compound  space group  system  theory  remark  result  experiment
ordered CuGa₀.₅Al₀.₅O₂  P3̄m1  (112̄0) facet, 4.4 Å thin film  DFT-PBE  -  ionization potential (IP) 4.7 eV  -
TiO2(B)  C2/m  (110) surface, 10.7 Å film  DFT-r2SCAN  -  conduction band minimum below the vacuum level 4.4 eV  TiO2 (phase not stated): electron affinity = 4.8 eV (single crystal, (110) face, derived from measured work function minus bulk Fermi level depth, UPS and conductivity)
Ga3 S2 Se1  C2/m  2D slab, number of layers: 2  PBE+D3(BJ)  -  cleavage energy 0.3 J m-2  -
In4Te3  R-3m  neutral O interstitial, 28-atom cell  DFT-r2SCAN  -  DOS within ~0.4 eV of E_F 0.390 states/eV per atom  -
ordered W₀.₅Mo₀.₅Te₂  Pmn2₁  2D slab, number of layers: 1  DFT-PBE  -  WF 4.3 eV  -
Mn1 Si1 Ta1  P31m  gallium dopant on a silicon site (Ga_Si) (next to 6 Mn and 3 Ta), 1 out of 9  revPBE  -  DOS within ~0.4 eV of E_F 0.669 states/eV per atom; spin polarization near the Fermi level 14.12 %; net spin magnetisation per cell 4.769 μB; maximum local spin moment 1.007 μB  -
In3Al2GaP3As3  P31m  -  PBE+D3(BJ)  -  harmonic mean of the directional hole effective masses 0.161 m_e; ΔH_mix relative to InGaPAs (P3m1) and InAlPAs (P3m1) 0.971 meV/atom  -
ordered PtGe₀.₅Si₀.₅  Pmc2₁  (010) facet, 6.1 Å thin film  DFT-PBE  -  WF 4.7 eV  -
NaCl-type AgCl  -  (001) facet, 5.4 Å thin film  WC  doubtful: it includes the strain energy of another functional's geometry  specific surface energy 0.2 J m-2  -
Mo6MnFeAl4  I4mm  -  DFT-PBEsol  -  V/N 14 Å3/atom  -
Li2 Si1  R3̄m  -  SCAN  -  DOS within ~0.4 eV of E_F 0.181 states/eV per atom  -
Zr2NbMoC4  C2/m  -  DFT-PBEsol  -  DOS within ~0.2 eV of E_F 0.361 states/eV per atom  -